DFT results

Task: estimate the HSE06 hybrid DFT result for rhombohedral Ba3O(OH)4 (space group R-3m, #166).
Answer: calculated band gap 4.5 eV

Q: What does PBEsol line-up and work functions (HSE06 valence edge cancels) give for the Ti/GaP(110) interface with an interlayer of 2 atomic layers of AlP?
A: The pinning slope S is 0.12.

Task: estimate the a fit to the RPA's screening (on r2SCAN's bands) result for cubic BeTe (space group F-43m, #216).
Answer: inverse range of the screening 1.21 Å⁻¹

Task: estimate the r2SCAN+rVV10 result for rhombohedral Ca2BiI (space group R-3m, #166).
Answer: volume 35 Å³/atom

Task: estimate the VASP (PBE) result for the Si(111) surface with 2/3 ML F and 1/3 ML SH at a strain of +1%.
Answer: grafting energy -0.696 eV per site, ionisation potential 5.78 eV and electron affinity 5.27 eV

Q: What does r2SCAN+rVV10 give for trigonal ordered Sr0.5Ca0.5Be2As2 (space group P-3m1, #164)?
A: The formation energy is -0.8 eV/atom.

Task: estimate the r2SCAN+rVV10 result for a substitutional Tl impurity at the Pb site in trigonal PbThI6 (space group P-31c, #163).
Answer: room-temperature width of the emission band 0.37 eV and defect's Huang-Rhys factor 38.3

Task: estimate the r2SCAN meta-GGA result for the (10-12) surface of AcGaGe (space group P-3m1).
Answer: surface energy 0.8 J/m2

Task: estimate the DFT (PBEsol) result for orthorhombic Ca2TiS4 (space group Cmmm, #65).
Answer: calculated least direct gap 0.64 eV

Task: estimate the DFT (PBEsol) result for Al2AsSb (0.96 µm, 1e15 cm⁻³ doping).
Answer: energy above the binaries 33.3 meV per atom

Q: What does r2SCAN meta-GGA give for cubic ordered Cs0.75K0.25F (space group Pm-3m, #221)?
A: The formation energy is -2.8 eV/atom.

Q: What does r2SCAN meta-GGA give for Mo2BC (space group Cmcm)?
A: The formation energy is -0.3 eV/atom.